Computed values

At the r²SCAN level, orthorhombic PdVTi₃ [#46] shows a Curie Weiss temperature of 21 K.

At the r²SCAN level, orthorhombic SnVTi₆ [#38] shows an electrons per atom (filled shells, Ti 3d) of 2.9, a band centre from the Fermi level (filled shells, Ti 3d) of -1.37 eV, an electrons per atom (filled shells, V 3d) of 3.8, a band centre from the Fermi level (filled shells, V 3d) of -1.40 eV, an electrons per atom (filled shells, Sn 5s) of 1.4 and a band centre from the Fermi level (filled shells, Sn 5s) of -8.41 eV.

According to r2SCAN+rVV10, orthorhombic uranyl tellurite (UTeO₅) [#57] has a hole density of states mass of 2.1 m_e, an effective density of valence states at 300 K of 7.8e+19 per cm³ and a distance to the next valence band of 0.07 eV.

According to r2SCAN+rVV10, C9H14F5PSe [P-1] has a distance to the next valence band of 0.04 eV.

According to r²SCAN, BaTi4O9 [Pmmn] has a mean electron effective mass of 2.40 m_e.

At the r²SCAN level, hexagonal AuTi₅Sb₃ [#193] shows a reflectance (450 nm) of 39 %, a reflectance (550 nm) of 44 %, a reflectance (633 nm) of 50 % and a reflectance (650 nm) of 52 %.

According to r²SCAN, monoclinic Rh₂Sc₃Ge₄ [#12] has a mean interband ε2 from 800 to 2500 nm of 33.

According to r²SCAN, Cs2(PF6)I [R-3m] has a volume of 25 Å³/atom.